We ran HSE06 on Ba4TiRuO8 (space group Cmmm) and found that its longest distance from Ba to its first shell of neighbours is 2.849 Å.
When intermetallic BaSnBi₂ (space group #63) (+2% biaxial strain in the (100) plane) is calculated with r2SCAN, the longest distance from Ba to its first shell of neighbours is 4.454 Å and the strain normal to the (100) plane is -2.789 %.
When BaPbSn2O6 (space group Amm2) (-0.5% biaxial strain in the (001) plane) is calculated with r2SCAN, the longest distance from Ba to its first shell of neighbours is 3.064 Å and the strain normal to the (001) plane is 0.431 %.
When intermetallic BaCuZn₂ (space group #63) (+1% biaxial strain in the (100) plane) is calculated with r2SCAN, the longest distance from Ba to its first shell of neighbours is 3.193 Å and the strain normal to the (100) plane is -0.677 %.
When intermetallic BaCaZn₂Sn₂ (space group #44) (at 2 GPa) is calculated with r2SCAN, the longest distance from Ba to its first shell of neighbours is 3.509 Å and the change in volume is -4.576 %.
When Ba3Sn2O7 (space group Cmmm) (-0.8% biaxial strain in the (100) plane) is calculated with HSE06, the longest distance from Ba to its first shell of neighbours is 2.927 Å.
When Ba₄Sn₃Ge₉ (barium tin germanide) (space group #8) (-1.6% uniaxial strain along [001]) is calculated with r2SCAN, the longest distance from Ba to its first shell of neighbours is 4.302 Å and the mean transverse strain is 0.469 %.
When BaMgF₄ (barium magnesium fluoride) (space group #63) (+2% uniaxial strain along [010]) is calculated with HSE06, the longest distance from Ba to its first shell of neighbours is 3.012 Å and the mean transverse strain is -0.250 %.
We ran r2SCAN on BaSrMg2In6 (space group C222) (-3% biaxial strain in the (001) plane) and found that its longest distance from Ba to its first shell of neighbours is 3.883 Å and its strain normal to the (001) plane is 2.137 %.
We ran r2SCAN on Ba₂Lu₂O₅ (barium lutetium oxide) (space group #46) (-0.75% biaxial strain in the (100) plane) and found that its longest distance from Ba to its first shell of neighbours is 2.935 Å and its strain normal to the (100) plane is 0.802 %.
When BaGa₂Se₄ (barium gallium selenide) (space group #66) (+2.25% biaxial strain in the (010) plane) is calculated with r2SCAN, the longest distance from Ba to its first shell of neighbours is 3.446 Å and the strain normal to the (010) plane is -1.580 %.
We ran r2SCAN on intermetallic BaSrNi₂Sn₂ (space group #8) (+0.75% biaxial strain in the (001) plane) and found that its longest distance from Ba to its first shell of neighbours is 2.979 Å and its strain normal to the (001) plane is -0.624 %.